DFT results

Task: estimate the DFT (LDA) result for In5ScN6 in P31m.
Answer: CBM effective mass 0.12 mₑ

Task: estimate the DFT-PBEsol result for LiZrRhGe in F-43m (remark: doubtful).
Answer: CBM effective mass 5.08 mₑ

Task: estimate the DFT (LDA) result for ordered MgS$_{0.75}$Te$_{0.25}$ in #160.
Answer: CBM effective mass 0.21 mₑ

Q: What does PBEsol+D3(BJ) give for KAuCl₂ in R3̄m, #166 (remark: doubtful: it relaxed to a cell whose proportions differ from the given one's by over 8%)?
A: The CBM effective mass is 0.64 mₑ.

Task: estimate the MS1 result for ordered AlSb$_{0.625}$As$_{0.375}$ in #146.
Answer: CBM effective mass 0.07 mₑ

Task: estimate the DFT-r2SCAN result for RbPbIrH6 in P3m1.
Answer: CBM effective mass 0.79 mₑ

Q: What does DFT-r2SCAN give for Ba2RhVO6 in Fm-3m (remark: doubtful)?
A: The CBM effective mass is 0.33 mₑ.

Q: What does DFT-r2SCAN give for AuCuAl$_{2}$Se$_{4}$ in #82?
A: The CBM effective mass is 0.13 mₑ.

Task: estimate the DFT-r2SCAN result for TeAsI in #186.
Answer: CBM effective mass 0.25 mₑ

Task: estimate the DFT-PBEsol result for HgMg$_{5}$S$_{3}$Se$_{3}$ in #156.
Answer: CBM effective mass 0.19 mₑ

Task: estimate the DFT (LDA) result for SrMg$_{2}$P$_{2}$O$_{8}$ in #148.
Answer: CBM effective mass 0.44 mₑ

Task: estimate the DFT-r2SCAN result for TiIrP in #216.
Answer: CBM effective mass 0.58 mₑ

Q: What does LAK give for ordered MgSe$_{0.5}$Te$_{0.5}$ in #166?
A: The CBM effective mass is 0.26 mₑ.

Q: What does r2SCAN+D3(BJ) give for Hg3Sb2Cl2 in P-1 (remark: doubtful: the gap is so narrow that the bands may be inverted)?
A: The CBM effective mass is 0.13 mₑ.

Q: What does DFT-r2SCAN give for InGa3Al3P7 in R3m?
A: The CBM effective mass is 0.38 mₑ.

Q: What does DFT-r2SCAN give for Na$_{2}$GeTeO$_{6}$ in #148?
A: The CBM effective mass is 0.58 mₑ.